First-principles data

* Sc2MnRh3 (Cmmm), (100) surface plane, 6.5 Å film: r²SCAN mean nearest-neighbor separation 2.668 Å, slab thickness between the outermost nuclei 4.528 Å, shortest nearest-neighbor distance 2.601 Å
* CrIr5 (Cmmm), (010) surface plane, 17.0 Å film: r²SCAN DOS within ~0.2 eV of E_F 0.854 states/eV per atom, spin polarization P close to the Fermi level 21.28 %, max. atomic spin moment m_s 2.262 μB
* Cu2Ga2Se3Te (C2): r²SCAN a-axis length 12.65 Å, lattice parameter b 5.708 Å, c-axis length 5.724 Å, β (conventional cell) 116.4 degrees
* In2SiS2Se (P-1), 2D sheet, 2 layers: HSE06 ionization energy 4.92 eV
* Al2Ga4SeS5 (Cm): LDA (remark: doubtful: it includes the strain energy of another functional's geometry) formation enthalpy -0.80 eV per atom
* Cd5SSe4 (Immm): SevenNet-l3i5 (machine-learned potential) cell volume per atom 23.2 Å³ per atom
* RuIr (P-6m2), (11-20) surface plane, 6.8 Å film: PBEsol DOS within ~0.2 eV of E_F 1.457 states/eV per atom
* Sr2IrAuIn4 (Amm2), neutral V_Au defect, 32-atom cell, from the pure elements: PBEsol ΔE_f 1.57 eV
* Ca2TeF2 (I4/mmm), Ag_Ca defect, 1 in 10: MACE-MPA-0 (machine-learned potential) substitutional energy 3.98 eV
* TaSn3S8 (P2/m), Se_S defect (site 1 of 4), 1 in 16: r2SCAN+D3(BJ) DOS within ~0.4 eV of E_F 0.165 states/eV per atom
* rock-salt ThN (Fm-3m), (001) surface, 7.7 Å film: HISS DOS within ~0.2 eV of E_F 0.277 states/eV per atom
* BaSbAs2 (C2/m), neutral H_i defect, 32-atom cell: r²SCAN DOS within ~0.4 eV of E_F 0.235 states/eV per atom